DFT results

According to diffusion Monte Carlo on cohesion (with LDA's fixed nodes), wurtzite beryllia has a DMC atomization energy per atom of 6.08 eV atom⁻¹. Measurements on it find a cohesive energy of 6.09 eV per atom.
According to diffusion Monte Carlo on cohesion (with LDA's fixed nodes), CuNaF4 (C2/m, No. 12) has a DMC atomization energy per atom of 3.13 eV atom⁻¹.
At the diffusion Monte Carlo on cohesion (with LDA's fixed nodes) level, paraelectric antimony sulfide iodide shows a DMC atomization energy per atom of 2.61 eV atom⁻¹.
At the diffusion Monte Carlo on cohesion (with LDA's fixed nodes) level, beryllium dihydride (I-42d, No. 122) shows a DMC atomization energy per atom of 2.79 eV atom⁻¹.
According to diffusion Monte Carlo on cohesion (with LDA's fixed nodes), diantimony pentoxide (C2/c, No. 15) has a DMC atomization energy per atom of 4.30 eV atom⁻¹. As measured, Sb2O5 (C2/c) has a cohesive energy of 4.2 eV per atom.
At the diffusion Monte Carlo on cohesion (with LDA's fixed nodes) level, Cs2SeF6 (Fm-3m) shows a DMC atomization energy per atom of 3.24 eV atom⁻¹.
At the diffusion Monte Carlo on cohesion (with LDA's fixed nodes) level, Rb2TeO3 (P-3) shows a DMC atomization energy per atom of 3.54 eV atom⁻¹.
At the diffusion Monte Carlo on cohesion (with LDA's fixed nodes) level, ClOF3 (P21/c) shows a DMC atomization energy per atom of 1.59 eV atom⁻¹.
According to diffusion Monte Carlo on cohesion (with LDA's fixed nodes), Cs3TeO3I (R3m, No. 160) has a DMC atomization energy per atom of 3.36 eV atom⁻¹.
At the diffusion Monte Carlo on cohesion (with LDA's fixed nodes) level, β-selenium(IV) oxide (Pmc21, No. 26) shows a DMC atomization energy per atom of 3.26 eV atom⁻¹.
According to diffusion Monte Carlo on cohesion (with LDA's fixed nodes), Se2S (C2, No. 5) has a DMC atomization energy per atom of 2.52 eV atom⁻¹.
According to diffusion Monte Carlo on cohesion (with LDA's fixed nodes), Ba2SiSe4 (P21/m, No. 11) has a DMC atomization energy per atom of 4.46 eV atom⁻¹.
According to diffusion Monte Carlo on cohesion (with LDA's fixed nodes), bromine(V) fluoride (I4, No. 79) has a DMC atomization energy per atom of 1.72 eV atom⁻¹.
At the diffusion Monte Carlo on cohesion (with LDA's fixed nodes) level, potassium metaperiodate (P2/c, No. 13) shows a DMC atomization energy per atom of 2.82 eV atom⁻¹.
At the diffusion Monte Carlo on cohesion (with LDA's fixed nodes) level, RbSb2O5F (I41md) shows a DMC atomization energy per atom of 4.25 eV atom⁻¹.
According to diffusion Monte Carlo on cohesion (with LDA's fixed nodes), disilicon dinitride oxide (Cmc21, No. 36) has a DMC atomization energy per atom of 6.23 eV atom⁻¹.
According to diffusion Monte Carlo on cohesion (with LDA's fixed nodes), MgZrN2 (R-3m) has a DMC atomization energy per atom of 5.89 eV atom⁻¹.
At the diffusion Monte Carlo on cohesion (with LDA's fixed nodes) level, cesium hexaiodozirconate (Fm-3m, No. 225) shows a DMC atomization energy per atom of 3.26 eV atom⁻¹.
According to diffusion Monte Carlo on cohesion (with LDA's fixed nodes), BeB7 (Ima2) has a DMC atomization energy per atom of 5.73 eV atom⁻¹.
At the diffusion Monte Carlo on cohesion (with LDA's fixed nodes) level, aluminium arsenate (I41md, No. 109) shows a DMC atomization energy per atom of 5.16 eV atom⁻¹.
According to diffusion Monte Carlo on cohesion (with LDA's fixed nodes), Al2Sr3P4 (C2/c, No. 15) has a DMC atomization energy per atom of 3.99 eV atom⁻¹.
At the diffusion Monte Carlo on cohesion (with LDA's fixed nodes) level, iodine trioxide (C2/m, No. 12) shows a DMC atomization energy per atom of 2.23 eV atom⁻¹.
At the diffusion Monte Carlo on cohesion (with LDA's fixed nodes) level, beryllium dibromide (Ibam, No. 72) shows a DMC atomization energy per atom of 3.30 eV atom⁻¹. As measured, it has a cohesive energy of 220.1 kcal/mol.
According to diffusion Monte Carlo on cohesion (with LDA's fixed nodes), anti-Ruddlesden-Popper Sr4Sb2O (I4/mmm, No. 139) has a DMC atomization energy per atom of 3.89 eV atom⁻¹.